Within HSE, In2Ge2O7 (space group Fd-3m) is found to have a lattice parameter a of 9.724 Å, a crystal density of 7.034 g/cm³, a mean distance to the closest neighbouring atom of 1.942 Å and a mean bond length at the In site for 2-fold coordination of 2.105 Å.
A sheet of At₃Sb (space group R3̄, rhombohedral) (1 monolayer) was studied in v2-sregTM, where its EA equals 4.1 eV.
A neutral La vacancy (V(La)) (14-fold site) in Ag₂La₅Zn (space group I4/mcm, tetragonal) (vs. pure elements, 32 atoms/cell) was studied in GGA-PBEsol, where its ΔE_f equals 1.5 eV.
A neutral Ca vacancy in Na3Ca2TaO6 (space group Fddd) (24-atom cell) was studied in r²SCAN, where its net spin magnetization integrated over the cell equals 2 Bohr magnetons and its highest spin magnetic moment among all atomic sites equals 0.568 Bohr magnetons.
The (110) surface plane of InPdRhY (space group F4̄3m, cubic) (slab thickness = 4.7 Å) was studied in HISS (remark: doubtful: it includes the strain energy of another functional's geometry), where its surface energy σ equals 1.0 J m⁻².
Within rSCAN, a neutral Ti vacancy (V(Ti)) in Rh₇Ti (space group Fm3̄m, cubic) (supercell size: 32 atoms) is found to have a density of electronic states g(E) within roughly 0.4 eV on either side of the Fermi level of 1.010 states/eV per atom.
Within PBEsol+DMFT, Cu₃O₅Sr₂ (space group Cmmm, orthorhombic) is found to have a largest long-lived d-shell local moment in the paramagnetic state of 0.342 Bohr magnetons, an instantaneous d-shell moment (maximum over sites) of 0.907 Bohr magnetons and a quasiparticle mass renormalization of 3.096.
Cu-site Bi (Bi(Cu)) in cuprite (dicopper oxide) (on 1 of 16 sublattice sites) was studied in LDA+U (remark: doubtful: the moment doesn't fit the electron count, so bands are partly filled on this k-mesh), where its net spin magnetization integrated over the cell equals 1.834 Bohr magnetons and its highest spin magnetic moment among all atomic sites equals 0.289 Bohr magnetons.
Within HSE, Si substituting for Ga (site 2 of 2) in Ga3Al2As5 (space group I-4m2) (1 in 9) (remark: doubtful: it includes the strain energy of another functional's geometry) is found to have a substitution energy of 2.0 eV.
Within optB88-vdW, V6IrAl (space group Pm-3) is found to have a density of electronic states g(E) within roughly 0.4 eV on either side of the Fermi level of 0.981 states/eV per atom.
Cd-site In (In(Cd)) in CdGe₂Na₆ (space group C2/m, monoclinic) (on 1 of 4 sublattice sites) was studied in DFT-LDA, where its density of electronic states g(E) within roughly 0.4 eV on either side of the Fermi level equals 0.238 states/eV per atom.
The (110) surface of Cd2Mn3O8 (space group C2/m) (15.1 Å film) was studied in HISS (remark: not the ground state), where its highest spin magnetic moment among all atomic sites equals 2.814 Bohr magnetons.
Within PBEsol+SOC, P substituting for O (next to 2 Ca, 1 La and 1 Nb) in Ca2LaNbO6 (space group R3) (1 in 18) is found to have a net spin magnetization integrated over the cell of 1 Bohr magnetons, a highest spin magnetic moment among all atomic sites of 0.302 Bohr magnetons and a max. abs. orbital moment on a single atom of 0.003 Bohr magnetons.
Within optB88-vdW, a (10-10) film of Ca₂RhZn₃ (≈9-Å-thick layer with the outermost Ca substituted by Y, indices in the ordered crystal's lattice basis) is found to have a density of electronic states g(E) within roughly 0.2 eV on either side of the Fermi level of 0.698 states/eV per atom.
AsBiCs₂Sr₂ (space group P4mm, tetragonal) was studied in HISS, where its theoretical maximum gap around the Fermi energy equals 1.670 eV and its theoretical HOMO-LUMO energy gap ΔE_HL equals 1.670 eV.
The (101) surface plane of Al₅Co₄Ta (space group P4/mmm, tetragonal) (slab thickness = 11.1 Å) was studied in vdW-DF (remark: doubtful: it includes the strain energy of another functional's geometry), where its surface energy σ equals 2.5 J m⁻².